First-principles data

Crystal	Symmetry	System	Theory	Remark	Result
CaF2-type nickel disilicide	-	-0.8% isotropic strain within the (110) plane	GFN1-xTB (tight binding)	-	energy relative to the unstrained cell 0.488 meV/atom; mean in-plane stress, positive in tension -0.585 GPa
K4PbI6	Pbam	uniaxial ε_[001] = +3%, ε⊥ = 0	PBEsol	-	energy relative to the unstrained cell 2.503 meV/atom; uniaxial stress, positive in tension 0.657 GPa
Al3NPAs	P3m1	(0001)-plane biaxial strain: +2%, cell clamped out of plane	PBEsol	-	energy relative to the unstrained cell 8.735 meV/atom; mean in-plane stress, positive in tension 3.944 GPa
CSi3	P3m1	+2.4% uniaxial deformation along [0001]	PBEsol	doubtful	energy relative to the unstrained cell 4.818 meV/atom
ordered Mg0.5Zn0.5O	P3m1	+0.5% isotropic strain within the (0001) plane	rigid-ion Morse (force field)	-	energy relative to the unstrained cell 0.267 meV/atom; mean in-plane stress, positive in tension 0.719 GPa
orthorhombic-I HfO2	Pbca	+0.8% biaxial strain in the (100) plane	PBEsol	-	energy relative to the unstrained cell 1.229 meV/atom; mean in-plane stress, positive in tension 2.506 GPa
Ga2S2Te	I4_1md	+0.8% isotropic strain within the (001) plane	PET-OMat-S+D3(BJ) (machine-learned potential)	-	energy relative to the unstrained cell 0.590 meV/atom; mean in-plane stress, positive in tension 0.466 GPa
MgZnSiO4	Imma	(001)-plane biaxial strain: +1.6%, cell clamped out of plane	PBEsol	-	energy relative to the unstrained cell 5.174 meV/atom; mean in-plane stress, positive in tension 5.517 GPa
KBe2BO3F2	R-3c	+2.4% uniaxial deformation along [0001]	PBEsol	-	energy relative to the unstrained cell 0.324 meV/atom; uniaxial stress, positive in tension 0.655 GPa
In2GeHfO7	Cm	-1.5% isotropic strain within the (001) plane	PBEsol	-	energy relative to the unstrained cell 4.358 meV/atom; mean in-plane stress, positive in tension -3.136 GPa
ordered Si2.5Ge0.5N4	Cc	-1% isotropic strain within the (001) plane	CHGNet 0.3.0 (machine-learned potential)	-	energy relative to the unstrained cell 2.254 meV/atom; mean in-plane stress, positive in tension -3.310 GPa
Hf2Ta3C5	C2/m	-3% uniaxial deformation along [010]	PBE	doubtful	energy relative to the unstrained cell 23.36 meV/atom